Calculated properties

CsSrLaNi6P6 (P4/nmm, tetragonal) / DFT (r2SCAN) / rigidity modulus: 38 GPa / E: 98 GPa
Sn3W2O9 (P213, cubic) / DFT (r2SCAN) / rigidity modulus: 6 GPa / E: 14 GPa
MgRhBi (Ima2, orthorhombic) / r²SCAN+rVV10 / rigidity modulus: 37 GPa / E: 98 GPa
AgBi8Cu7O8Se2S6 (Pmm2, orthorhombic) / r²SCAN+rVV10 / rigidity modulus: 37 GPa / E: 98 GPa
Ni7VO8 (Fm-3m, cubic) / r²SCAN+U / rigidity modulus: 105 GPa / E: 269 GPa
Ta4C3S2 (P-3m1, trigonal) / r²SCAN+D4 / rigidity modulus: 67 GPa / E: 166 GPa
CaNd3Te4 (Pm-3m, cubic) / DFT (r2SCAN) / rigidity modulus: 27 GPa / E: 70 GPa
Tl2Hg3S4 (C2/c, monoclinic) / r²SCAN+rVV10 / rigidity modulus: 14 GPa / E: 36 GPa